formula; space group; case; theory; remark; result
MgZn7Se8; I-42m; -; PET-OMat-S+D3(BJ) (machine-learned potential); -; bulk modulus B_0 61 GPa
PtCoNi2Si8; R-3m, no. 166; P = 6 GPa; HSE06; -; cell volume per atom 13.0 Å^3/atom
Ta3In2S6; R32, no. 155; -; PBEsol; -; DOS within ~0.4 eV of E_F 0.263 states/eV per atom
Ba3ScMn2O9; P-3m1; -; PBEsol; not the ground state; "DOS within ~0.4 eV of E_F 0.415 states/eV per atom; spin polarization near E_F 80.52 %; maximum local spin moment 2.022 Bohr magnetons"
B4P2NSb; P3m1, no. 156; -; PET-OMAD-S (machine-learned potential); -; "C11 82.54 GPa; C12 278.4 GPa; C13 65.16 GPa; C33 400.3 GPa; C44 73.51 GPa"
PuNi3; Pm-3m, no. 221; -; AM05; doubtful; "DOS within ~0.2 eV of E_F 2.943 states/eV per atom; spin polarization near E_F 96.81 %; maximum local spin moment 4.416 Bohr magnetons"
Ag4Al3GaTe8; Cm, no. 8; -1.5% [001] uniaxial strain; r²SCAN; -; cell volume per atom 30.9 Å^3/atom
W3CrO12; Cm; at 10 GPa; r²SCAN; -; cell volume per atom 13.0 Å^3/atom
Ge2N2O; Cmc21, no. 36; shear strain of +2.25% between the [100] and [010] directions; DD-r2SCANH; -; calculated E_g 5.50 eV
CdSnSb2; Amm2; -; r²SCAN; -; "density 5.595 g cm⁻³; average nearest-neighbor distance 2.805 angstrom; lattice constant a 9.319 angstrom; cell length b 9.225 angstrom; c lattice constant 13.11 angstrom"
IrAl2; Fm-3m, no. 225; +2% [111] uniaxial strain; HSE06; -; "DOS within ~0.2 eV of E_F 0.355 states/eV per atom; ⟨v_F⟩ 10.11 10⁵ m/s"
MnPd; P4/mmm, no. 123; biaxially strained by +3% in the (001) plane, cell otherwise fixed; PBEsol+DMFT; not the ground state; "highest long-lived on-site d-electron moment in the paramagnetic (PM) phase 4.005 Bohr magnetons; largest instantaneous d-shell magnetic moment 4.080 Bohr magnetons"
CdAl2C; P63/mmc, no. 194; -; r2SCAN+D4; -; cell volume per atom 14.2 Å^3/atom
AlRuNi2C; P4/mmm, no. 123; -; WC; -; DOS within ~0.2 eV of E_F 0.501 states/eV per atom
MnFePdNi9; P4mm, no. 99; -; r²SCAN; -; net magnetic moment μ 1.10 μB/atom
Li2CdSiSe3Te; Cm; -; r²SCAN; -; cell volume per atom 25.4 Å^3/atom